Compound, Symmetry, Functional, Remark, Result
F1 K1 O4 S1 Sn1, "P-1, #2", r2SCAN, -, energy above the hull (EAH) 59 meV per atom; atomization energy per atom 4.33 eV atom⁻¹; ρ 3.40 g/cm^3; formation energy per atom including spin-orbit coupling -1.910 eV atom⁻¹
Ba2 Ca2 O1 P2, "I4/mmm, #139", r2SCAN+rVV10, -, "single-axis rms displacement u_rms (Ba, 298 K) 0.100 Å; single-axis rms displacement u_rms (Ca, 298 K) 0.096 Å; single-axis rms displacement u_rms (P, 298 K) 0.094 Å; single-axis rms displacement u_rms (O, 298 K) 0.089 Å"
C9H9Br2CuN2, "C2/m, #12", r2SCAN+rVV10, -, average self-force constant of N 700 N/m; average self-force constant of H 229 N/m; average self-force constant of Cu 45 N/m; average self-force constant of C 802 N/m; average self-force constant of Br 51 N/m
Zr2Al4C5, R-3m, r2SCAN + SOC, "The undoped crystal's own electrons and holes change the coefficient by 10 μV/K or more up to 10²¹ per cm³ at 300 K, up to 10²¹ at 600 K and up to 10²¹ at 900 K, and the second set's often at heavier doping and lower temperature too. Those values, of which some even have their sign reversed, hang on the overlap, and on giving electrons and holes the same relaxation time. r2SCAN can close a real gap. HSE06 gives these bands no gap", intrinsic thermopower at 300 K with a scattering rate proportional to the density of states -18 μV/K; intrinsic thermopower at 600 K with a scattering rate proportional to the density of states -44 μV/K; intrinsic thermopower at 900 K with a scattering rate proportional to the density of states -59 μV/K